the reaction HCOOH* → CHOH* + O* on Ru(0001) precovered with 1.3 hfac per nm² (1.59 nm² cell, hfac: hexafluoroacetylacetonate) was studied in harmonic transition-state theory on rev-vdW-DF2 (remark: this method missed its lab check on clean surfaces' barriers), where its log10 of the backward rate constant in s⁻¹ (300 °C, per site at unit coverages) equals -0.2.